Simulation summary

Within AM05, ZnCdTe2 [P-4m2] (remark: doubtful: it includes the strain energy of another functional's geometry) is found to have an enthalpy of mixing ΔH_mix from the F-43m end members CdTe and ZnTe of 11.44 meV atom⁻¹.